Task: estimate the DD-PBE0 result for interstitial O at the Σ3 (111)[1-10] symmetric tilt grain boundary in diamond-cubic Si (charge 0, one solute atom per 1.16 nm²) (remark: not checked against measurements).
Answer: E_seg at the most stable segregation site, relative to an interstitial site in bulk Si (negative if bound) -0.03 eV